{"compound": "elementary reaction SiH4* → SiH3* + H* on the Si-terminated (111) surface of C54-phase TiSi2 at a preadsorbed Cl coverage of 7.3 nm⁻²", "system": "1.36 nm² cell", "method": "rev-vdW-DF2", "remark": "the layer has a lower arrangement that the search missed; the surface itself rearranges; counts from the reactant's rearranged layer; the top may be too high, as its layer is in a higher form than the reactant's; may include a further rebuilding of the surface", "Si-H bond length in the transition state (breaking bond) [Å]": 2.24, "magnitude of the TS imaginary frequency with the slab atoms held fixed [1/cm]": 438, "net Bader charge of the adsorbate at the transition state [e]": -0.59, "zero-point vibrational energy correction to the forward reaction barrier [eV]": -0.03}